We ran DFT (r2SCAN) on rhombohedral ordered Zr0.75Ti0.25N (space group R-3m) and found that its net magnetization is 0.00 Bohr magnetons per atom.
We ran r²SCAN+D4 on PtTeSe (space group P21/m) and found that its net magnetization is 0.00 Bohr magnetons per atom.
Experimentally, NiFe2O4 (spinel, Fd-3m) has a saturation moment per atom of 0.329 μB (low temperature). When inverse spinel NiFe2O4 (space group Imma) is calculated with r²SCAN+U+rVV10, the net magnetization is 0.29 Bohr magnetons per atom.
We ran hybrid DFT (HSE06) on Na3Ca2TaO6 (space group Fddd) and found that its net magnetization is 0.00 Bohr magnetons per atom.
When tetragonal Co4 Sc5 Zr1 (space group P4/mmm) is calculated with DFT (r2SCAN), the net magnetization is 0.31 Bohr magnetons per atom.
We ran DFT (r2SCAN) on trigonal Mg2 P2 Sr1 (space group P-3m1) and found that its net magnetization is 0.00 Bohr magnetons per atom.
When Ba3Mn2S6 (space group I4/mmm) is calculated with DFT (r2SCAN) (remark: the magnetic order is undecided), the net magnetization is 0.75 Bohr magnetons per atom.
When rhombohedral Li2 Ni1 O8 Sn3 (space group R-3m) is calculated with DFT (r2SCAN) (remark: the magnetic order is undecided), the net magnetization is 0.14 Bohr magnetons per atom.